Calculated properties

Ni2CrSe4 (space group Imma), element: Ni by r2SCAN, initial state alone -> mean initial-state estimate of the Ni 2p3/2 binding energy 852.94 eV, range of the initial-state estimates of Ni 2p3/2 over the sites 0.63 eV